clean AlN(10$\bar{1}$0) slab, surface Al atom (bonded to 3 N, and to Cl of the adsorbate; 0.1 Å above the adsorbate-free surface's top heavy atom) beside reacted SiCl4 (split into Cl3Si (on Al and N) and Cl (on Al)), adsorbate coverage of 1.08 per nm² by r2SCAN+rVV10 (remark: other products may be lower) → min. Al-N bond distance 1.86 Å, longest Al–N bond 2.00 Å, length of the Al-Cl bond to the adsorbed species 2.14 Å